Q: What does r²SCAN give for Hf6C2N3 (space group P-31m)?
A: The shear modulus is 146 GPa and the Young's modulus is 361 GPa.

Q: What does r²SCAN give for the Ni-Ir compound NiIr<sub>8</sub> (space group I4/mmm, #139)?
A: The net moment is 0.00 μB per atom.

Q: What does r²SCAN give for the nickel palladium germanide NiPdGe<sub>2</sub> (space group Pmc2<sub>1</sub>, #26)?
A: The net moment is 0.00 μB per atom.

Q: What does r²SCAN+D4 give for tellurite (tellurium dioxide)?
A: The barrier to sliding is 12.75 meV/Å² and the barrier to sliding, at the harder gap if there are two is 12.75 meV/Å².

Task: estimate the r²SCAN result for a (101)-oriented surface of Au-Cd-Al compound Au<sub>7</sub>CdAl<sub>2</sub> (space group P2<sub>1</sub>, #4).
Answer: surface energy 0.72 J/m²

Q: What does r²SCAN give for the Sc-Ni-Al compound Sc<sub>2</sub>Ni<sub>2</sub>Al (space group P4/mbm, #127)?
A: The volume is 16.0 Å³ per atom.

Q: What does r²SCAN give for a (112)-oriented surface of Hf-Ni-Ga compound Hf<sub>4</sub>NiGa (space group P4/mcc, #124)?
A: The surface energy is 2.02 J/m².

Task: estimate the r²SCAN result for a (11-20)-oriented surface of nickel gallium germanide Ni<sub>2</sub>Ga<sub>3</sub>Ge (space group R3m, #160) (no spin).
Answer: work function 4.66 eV

Task: estimate the r²SCAN+rVV10 result for the Ce-Pt-In compound CePt<sub>2</sub>In<sub>2</sub> (space group P2<sub>1</sub>/m, #11).
Answer: volume 20.8 Å³ per atom

Q: What does r²SCAN+rVV10 give for a (10-10)-oriented surface of alpha-quartz beryllium fluoride?
A: The surface energy is 1.03 J/m².

Task: estimate the r²SCANh result for BiLa<sub>12</sub>Sb<sub>3</sub>O<sub>28</sub> (space group C2/m, #12).
Answer: net moment 0.00 μB per atom

Task: estimate the HSE06 result for Ba3AgCr4(PO4)8 (space group P1) (remark: the magnetic order is undecided).
Answer: net moment 0.15 μB per atom

Task: estimate the r²SCAN+rVV10 result for the niobium oxide Nb<sub>4</sub>O<sub>5</sub> (space group P4<sub>2</sub>/nmc, #137).
Answer: shear modulus 128 GPa and Young's modulus 328 GPa

Q: What does HSE06 give for Ca<sub>3</sub>NF<sub>3</sub> (space group Pm-3m, #221)?
A: The volume is 15.8 Å³ per atom.

Task: estimate the r²SCAN result for the (010) surface of Ca2Pd3 (space group Cmce).
Answer: work function 2.91 eV

Task: estimate the r²SCAN+rVV10 result for chalcopyrite Ga<sub>0.5</sub>Al<sub>0.5</sub>N.
Answer: density 4.78 g/cm³, energy above competing phases 14 meV/atom and cohesive energy 5.27 eV/atom

Task: estimate the r²SCAN+rVV10 result for BiSb<sub>3</sub>S<sub>6</sub> (space group P2<sub>1</sub>/m, #11).
Answer: volume 25.0 Å³ per atom

Q: What does r²SCAN give for Al15Sn8MoO32 (space group P1) (remark: the magnetic order is undecided)?
A: The net moment is 0.02 μB per atom.

Q: What does r²SCAN give for the barium gallium oxide Ba<sub>4</sub>GaO (space group P2<sub>1</sub>/m, #11)?
A: The density is 4.27 g/cm³, the energy above competing phases is 38 meV/atom, the cohesive energy is 3.36 eV/atom and the states at Fermi level is 0.46 per eV per atom.

Task: estimate the TASK result for ScGaB<sub>2</sub>O<sub>6</sub> (space group R-3, #148).
Answer: computed excess of the least direct gap over the band gap in TASK 0.08 eV

Task: estimate the r²SCAN result for a (101)-oriented surface of lanthanum nickel germanide LaNi<sub>3</sub>Ge<sub>2</sub> (space group Imma, #74) (no spin).
Answer: surface energy 0.98 J/m²

Q: What does HSE06 give for the barium lanthanum magnesium oxide BaLa<sub>2</sub>MgO<sub>5</sub> (space group Immm, #71)?
A: The computed least direct gap is 4.27 eV.

Q: What does HSE06 give for ScZn<sub>2</sub>SbO<sub>6</sub> (space group R3, #146)?
A: The computed least direct gap is 4.50 eV and the computed band gap with spin-orbit coupling is 4.49 eV.

Task: estimate the HSE06 result for the copper gallium telluride CuGa<sub>5</sub>Te<sub>8</sub> (space group C2, #5).
Answer: computed band gap 0.83 eV

Q: What does a calculation of effective masses (r²SCAN on HSE06's structure, without spin-orbit coupling) give for Li<sub>2</sub>CaSiO<sub>4</sub> (lithium calcium silicate) (space group I-42m, #121)?
A: The holes' distance to the next band at their edge is 0.25 eV.

Task: estimate the r²SCAN result for the titanium molybdenum carbide TiMoC<sub>2</sub> (space group R-3m, #166).
Answer: shear modulus 219 GPa and Young's modulus 531 GPa

Task: estimate the r²SCAN result for the thallium zirconium telluride Tl<sub>2</sub>Zr<sub>3</sub>Te<sub>6</sub> (space group C2/m, #12).
Answer: volume 33.0 Å³ per atom

Task: estimate the r²SCAN result for D019 GaMn<sub>3</sub> (space group P6<sub>3</sub>/mmc, #194).
Answer: shear modulus 61 GPa and Young's modulus 148 GPa

Q: What does r²SCAN+rVV10 give for chalcopyrite-type zinc germanium phosphide?
A: The density is 4.21 g/cm³, the energy above competing phases is -46 meV/atom and the cohesive energy is 3.49 eV/atom.
Experimentally, ZnGeP2 (I-42d) has a density of 4.17 g/cm³ (chalcopyrite).

Task: estimate the r²SCAN+U result for the lutetium scandium tungsten oxide Lu<sub>7</sub>ScW<sub>8</sub>O<sub>32</sub> (space group C2, #5) (remark: the magnetic order is undecided).
Answer: net moment 0.00 μB per atom

Task: estimate the r²SCAN result for a (-111)-oriented surface of magnesium cadmium zinc sulfide Mg<sub>8</sub>Cd<sub>15</sub>ZnS<sub>24</sub> (space group P1, #1).
Answer: surface energy 0.49 J/m²

Q: What does HSE06+D3 give for ZnCu<sub>2</sub>SiTe<sub>2</sub>Se<sub>2</sub> (space group P1, #1)?
A: The net moment is 0.00 μB per atom.